Calculated properties

Q: What does DFT-PBE give for K3Cd2Cl7 (I4/mmm) (remark: doubtful)?
A: The hole mass (harmonic mean over directions) is 1.918 m_e.